Crystal & Space group & System & measured & Method & Remark & Result \\
\hline
Ge$_{2}$SiN$_{4}$ & I-42d, tetragonal & - & - & GGA-PBEsol & - & cell length a 6.733 Å; c-axis lattice parameter 6.613 Å \\
naquite (iron monosilicide) & - & point defect Mn$_\text{Fe}$, substituted fraction x = 1/16 & - & r²SCAN & doubtful: the moment doesn't fit the electron count, so bands are partly filled on this k-mesh & total magnetization of the cell 17.57 Bohr magnetons; largest on-site spin moment 2.653 Bohr magnetons \\
Al$_{3}$B$_{2}$P$_{5}$ & Imm2, orthorhombic & (100)-oriented surface, thickness t = 3.6 Å & - & GGA-PBEsol & doubtful: it includes the strain energy of another functional's geometry & specific surface energy 0.8 J m-2 \\
beta′-CuZn & - & (110)-oriented surface, thickness t = 18.8 Å & - & GGA-PBE & - & mean nearest-neighbor separation 2.555 Å; slab thickness between the outermost nuclei 17.01 Å; shortest interatomic contact 2.529 Å \\
Ir$_{4}$Pd$_{2}$ZnCuB$_{4}$ & P1, triclinic & - & - & LDA & doubtful: it includes the strain energy of another functional's geometry & ΔH$_{mix}$ relative to Ir$_{2}$PdCuB$_{2}$ (Cc) and Ir$_{2}$PdZnB$_{2}$ (Cc) -2.779 meV per atom \\
In$_{2}$NP & P3m1, trigonal & (11-20)-oriented surface, thickness t = 9.7 Å & - & WC & - & ionization potential 5.1 eV \\
Cu3Au-type Ag$_{3}$Au & - & - & - & r²SCAN & - & bulk elastic modulus 115 GPa \\
LaLuO3 & P21/m & (010) surface, 7.5 Å film & bulk LaLuO3 (perovskite, Pnma): optical gap 5.6 eV & GGA-PBEsol & doubtful: the cells may differ in a second way, such as a distortion that only some of them made, so their differences needn't come from the stated change & theoretical direct band gap 3.090 eV \\